tin interfacial diffusion at the coincidence-lattice interface of Mo(110) against Ti-terminated TiN(111), lattices matched 14:13 by surface cells, in-plane rotation 0.8°, TiN lattice strained to fit by 0.2% and -2.7%
functional: PBEsol
remark: the same calculation in r2SCAN missed its lab check; an idealized interface
excess energy of Sn on a substitutional site over the most favorable Sn configuration there: 0.00 eV
energy of the Sn_Mo–v_Mo pair above the most favourable Sn configuration there: 2.12 eV